formula	symmetry	theory	bulk modulus [GPa]
MgAlSe2I	P2/m	PBE+D3(BJ)	36